Simulation summary

crystal	symmetry	case	experiment	method	result
tetragonal Ta₈Ru₃Mg	P4/mmm, No. 123	-	-	BEEF-vdW	volume 17 Å^3/atom
tetragonal GaSb	I4̄m2, No. 119	-	GaSb (zincblende, F-43m): Debye temperature = 266 K (300 K)	PET-MAD-S 1.6 (machine-learned potential)	Debye temperature ΘD from the average sound velocity 239.9 K
Mg3LuTi2N3O3	C2/m	-	-	r²SCAN	Debye temperature ΘD from the average sound velocity 755.6 K
hexagonal VSi₂	-	+0.5% biaxial strain in the (11-20) plane	-	r²SCAN	mean density of states in a window of roughly ±0.2 eV centred on EF 0.552 states/eV per atom; strain energy 0.940 meV/atom; mean in-plane stress σ∥ (positive = tensile) 2.401 GPa
cubic Cr₃Co	Pm3̄n, No. 223	on the lattice of Cr3Pd	-	rSCAN	net spin moment 0.7 Bohr magnetons per atom
tetragonal Ru₂CoAl	P4/mmm, No. 123	-	-	GGA-PBEsol	c12 122.4 GPa; c13 198.0 GPa; c33 343.4 GPa; c44 148.1 GPa; maximum atom-resolved spin moment 1.319 μB; Voigt-Reuss-Hill Poisson ratio ν_VRH 0.303
orthorhombic InAl₇N₂P₆	Pmm2, No. 25	-2.4% uniaxial strain along [010]	-	r²SCAN	maximum first-shell bond length around aluminum 2.387 Å; average transverse strain 0.654 %
AgHg2LaBi2	P-3m1	-	-	MACE-MPA-0 (machine-learned potential)	lowest zone-centre optic mode frequency (negative when imaginary) 28.09 cm^-1
NbSSe	R3m	-	-	optB88-vdW	volume 21 Å^3/atom
Sr2MgPd4Sb3	P-4m2	-	-	r²SCAN	mean density of states in a window of roughly ±0.2 eV centred on EF 0.394 states/eV per atom
hexagonal MnB₂	P6/mmm, No. 191	-1.2% uniaxial strain along [0001]	unstrained MnB2 (P6/mmm): band gap = 0 eV (a metal, no gap)	HSE	computed electronic band gap 0.0 eV
UMo6S8	R-3	+3% biaxial strain in the (10-10) plane	-	GGA-PBEsol	volume 18 Å^3/atom